First-principles data

## 4H-SiC [P63mc], Mg on Si's site next to Sc on Si's site, 4H polytype, charge -1, spin 1, on the hexagonal site of Si and the quasi-cubic site of Si, about C1 symmetry, nucleus: Sc with 4 C at 2.10 to 2.18 Å, part of the defect, 2.1 Å from the atom with the most spin
HSE results
remark: transition-metal guests' couplings missed their lab check; the ground state is unsure
principal ⁴⁵Sc hyperfine value (smallest in size): 7.54 MHz
principal ⁴⁵Sc hyperfine value (middle in size): 9.22 MHz
principal ⁴⁵Sc hyperfine value (largest in size): 50.5 MHz
core-polarization part of the isotropic ⁴⁵Sc hyperfine coupling: -6.34 MHz